compound, symmetry, theory, remark, highest-frequency Γ mode without LO–TO splitting [cm⁻¹]
silver metagermanate, Cmc2_1, SevenNet-l3i5 (machine-learned potential), without LO-TO splitting, 722